(50-53) twin boundary of WC-structured TaN by RPBE (remark: not checked against measurements; a lower structure may exist) → grain boundary energy 2.316 J/m²
the asymmetric 61.9° grain boundary (1 -5 5)/(-7 -1 1) (Σ17) in bcc Ta by GGA-PBEsol (remark: not checked against measurements; may depend on the cell's size) → grain boundary energy 1.37 J/m²
asymmetric 48.9° grain boundary (1 -4 0)/(-10 -2 7) (Σ51) in fluorite PtAl2 by r²SCAN (remark: not checked against measurements) → grain boundary energy 0.98 J/m²